Calculated properties

trigonal Sc3CuAg2Se6 (P-31m) by GGA-PBEsol (remark: doubtful: the cell and its end members may not have kept one structure) -> energy of mixing from ScCuSe2 and ScAgSe2 in the P-3m1 structure 16.75 meV/atom